hexagonal La2O3 in P-3m1, Ca migration by the vacancy mechanism, path: the lowest for long-range travel within one plane, on La's site, paired with a vacancy of La, charge -4 / HSE06 (remark: the pair may not be bound; a rival form or path lies close; not checked against measurements) / migration volume ΔV_m = ∂E_m/∂P 10.6 Å^3 / strain derivative of the migration barrier for biaxial strain in the (001) plane (tensile positive) -89 meV/% / (∂E_m/∂ε)_min over orientations, uniaxial stress along [100], tension positive -116 meV/% / upper limit over orientations of the slope of hopping barrier versus tensile strain, uniaxial loading along [100] 149 meV/%
wet-etch step in which H₃PO₄ in water breaks the In-N bond of the InN cluster model In(OH)₂(H₂O)-NHIn(OH)₂(H₂O), with 3 extra explicit water molecules and 1 M etchant, route where the new group first attaches to the metal / r2SCAN-D4/SMD//B3LYP-D4 (remark: this method missed its lab check; the metal has fewer neighbors than in many solids, so may react far more easily than its film; the metal may hold too few waters; ωB97M-V's barriers on metals are below measured ones; forms with a further bridge, which can be much lower, were left out) / lg(k/s⁻¹) per bond from Eyring theory at 25 °C and c(etchant) = 1 mol/L -0.1
amorphous oxide of Ga and Zn in the atomic ratio 1:2, Zn atom (bonded to 4 O; 3.55 Å from the defect) at an O vacancy holding two H (charge +2; as one H on metal and a hydroxyl; the missing O was bonded to 1 Ga and 3 Zn; nearest metals Zn at 1.7 Å, Zn at 2.0 Å, Zn at 2.9 Å, Ga at 3.0 Å and Zn at 3.1 Å) / LAK on r2SCAN geometries (remark: such values missed their lab check; a learned potential made the glass; includes a lasting rearrangement of the glass) / ⁶⁷Zn quadrupole coupling C_Q (eQV_zz/h) -42.3 MHz
a shorted capacitor of polar (Pca21) Hf0.5Zr0.5O2 (001) between Ti-ended TiN(111) electrodes, 8 cation planes thick, ordered alloy, rock-salt TiN strained to fit the film, abrupt single-domain model, polarization counted from cubic fluorite, with Ta in place of the metal of the electrode's first plane at its top interface / RPBE on r2SCAN+rVV10 geometries (remark: not checked against measurements) / shift in the average of the top and bottom electron barriers on switching the polarization from down to up 0.40 eV / [E(P↑) − E(P↓)]/A -0.34 J/m2
monoclinic ZrO2 in P21/c, Se on O's site, on the O site with 3 Zr neighbours at a mean 2.09 Å, net spin 0 μB at charge +8 and 1 μB at charge +7 / DD-r2SCAN (remark: it has rearranged away from the named sites; one charge is never the lowest (negative U); an unsure charge correction; such values missed their lab check) / relaxation energy in charge state +8, from the equilibrium geometry of charge state +7 2.10 eV / HR factor, q = +8, starting at the q = +7 geometry 53 / effective phonon energy ħΩ in charge state +8, along the +8/+7 configuration coordinate 37 meV / relaxation energy in charge state +7, from the equilibrium geometry of charge state +8 2.21 eV / HR factor, q = +7, starting at the q = +8 geometry 75 / effective phonon energy ħΩ in charge state +7, along the +8/+7 configuration coordinate 27 meV
amorphous indium gallium zinc oxide with an atomic ratio of In:Ga:Zn = 2:1:3, O atom (neighbours Ga at 1.85 Å (which has 4 O), Zn at 2.06 Å (3 O), In at 2.12 Å (5 O), Zn at 2.16 Å (4 O); 2.47 Å from the defect) at an O vacancy (charge 0; the missing O was bonded to 1 Ga and 2 Zn; nearest metals Ga at 1.4 Å, Zn at 1.5 Å, Zn at 2.1 Å, Zn at 3.1 Å and In at 3.5 Å), 1 eV line broadening, absolute energy scale set by the measured peak of ZnO / r2SCAN with a full core hole (remark: not checked against measurements; a learned potential made the glass) / peak absorption cross section at the oxygen K edge (1st peak out of 3) 0.82 Mb / peak absorption cross section at the oxygen K edge (2nd peak out of 3) 0.92 Mb / O K-edge absorption cross section at the 3rd of 3 peaks 0.69 Mb
adsorbed Cu monomer at a type-B step (triangular microfacet) on Re(0001) / r2SCAN+rVV10 (remark: this method missed its lab check on barriers) / activation energy for adatom hopping on the upper terrace 0.162 eV / energy barrier for hops parallel to the step, at its lower edge 0.439 eV / barrier for adatom descent by rolling over the step edge, from the upper-edge site 0.335 eV / Ehrlich-Schwoebel (ES) barrier, hopping mechanism, as descent saddle minus terrace saddle 0.257 eV
fluorinated monoclinic HfO2(-111), with 18.3 F per nm², Cl atom (bonded to Al; one of 2 alike) of intact adsorbed AlCl3, coverage 0.76 per nm² / r2SCAN+rVV10 (remark: the surface is metastable, as it has a lower form; a bond of the surface opens) / bond distance R(Cl–Al) 2.07 angstrom / height relative to the topmost heavy atom of the surface before adsorption 3.1 angstrom
elemental silicon in Fd3̄m, Zr on an interstitial site at the Shockley partial with a 90° angle between Burgers vector and dislocation line, Burgers vector 1/6⟨112⟩, line along ⟨110⟩, glide plane (111), core structure: glide set, with the single-period reconstruction, one defect per 15.4 Å of line / r²SCAN (remark: this method missed its lab check; the clean core has a lower form, which was corrected for) / binding energy to the dislocation (positive = attractive) at a Fermi level 0.08 eV above the VBM 1.31 eV / binding energy to the dislocation (positive = attractive) at a Fermi level 0.59 eV above the VBM 1.48 eV
clean Ir(111), band of the Mo-Cl stretch of Cl bonded to Mo (one mode per cell) at the reacting site before the step MoO2Cl* → MoO2* + Cl* (earlier: MoO2Cl2 dissociates at its bond to Cl), 1.0 nm² per periodic cell / r2SCAN+rVV10 / mean bond distance of the stretching bonds 2.256 angstrom / longitudinal Cartesian force constant between the bonded atoms 14.6 eV/Å² / fraction of the band's vibrational character from the assigned motion 78 %
O dangling bond (backed by one Ge) with Cl in place of the O near the interface of GeO2 on Ge(001), 5.0 Å from interface 2 on the amorphous GeO₂ side / HSE06 (remark: one site in one model; shallow levels aren't counted) / Fermi-level-independent charge state within the band gap of Ge 0.00 e
beta-trisilicon tetranitride in P6₃/m, platinum substituting for silicon (Pt_{Si}), charge -2, atom: N with 2 Si at 1.67 to 1.69 Å and 1 Pt at 2.01 Å, 2.0 Å from the defect / PBEsol ΔSCF on r2SCAN geometries (remark: such values missed their lab check; the ground state's spin is unsure) / N 1s XPS chemical shift vs. the equivalent site in the defect-free crystal -1.64 eV / N 1s BE shift referenced to the mean over N sites in the pristine host -1.92 eV
CH₃C(CH₂)CH₂ on Al-terminated Ni₂Al₃(101̄1) / rev-vdW-DF2 / adsorbate net charge from Bader charge analysis -1.92 e / Δφ on adsorption at 1.21 nm² per adsorbate 0.28 eV / highest adsorbate normal-mode frequency (harmonic approximation) 2964 cm^-1
gaseous Ta(NEt2)2, name: bis(diethylamido)tantalum / G0W0@ωB97X-D3(BJ)//ωB97X-D3(BJ) (remark: not checked against measurements) / binding energy of occupied level 7, counted from the highest, with levels of like energy grouped 11.1 eV / binding energy of occupied level 8, counted from the highest, with levels of like energy grouped 12.3 eV / binding energy of occupied level 9, counted from the highest, with levels of like energy grouped 12.7 eV / binding energy of occupied level 10, counted from the highest, with levels of like energy grouped 13.1 eV / binding energy of occupied level 11, counted from the highest, with levels of like energy grouped 13.5 eV / binding energy of occupied level 12, counted from the highest, with levels of like energy grouped 13.8 eV
platinum dialuminide in Fm3̄m, interstitial chlorine atom (Clᵢ), ground-state site, Cl displaces host Pt from its site, 8-fold Al coordination, ejected Pt off the lattice / r²SCAN / minimum Cl-Al distance 2.59 angstrom / d(Cl–V_Pt) with the vacancy at the nearest ideal Pt site 0.59 angstrom
amorphous oxide of Ga and Zn in the atomic ratio 2:1, O atom (of a hydroxyl; neighbours Ga at 1.89 Å (which has 5 O), Zn at 1.95 Å (4 O); H at 0.968 Å; 0.97 Å from the defect) at interstitial H (charge +1; as a hydroxyl; nearest metals Zn at 2.4 Å, Ga at 2.4 Å, Ga at 2.6 Å, Zn at 2.6 Å and Ga at 2.8 Å), 1 eV line broadening, absolute energy scale set by the measured peak of ZnO / r2SCAN with half a core hole (remark: such values missed their lab check; a learned potential made the glass; includes a lasting rearrangement of the glass) / oxygen K-edge photoabsorption onset (defined by σ reaching 0.25 Mb) 534.30 eV / O K-edge XAS intensity-weighted average energy (IWAE, 528–548 eV) 540.43 eV / energy of the 1st of 2 peaks in the oxygen K-edge X-ray absorption spectrum 539.0 eV / O K-edge absorption peak energy (2nd of 2 peaks) 542.8 eV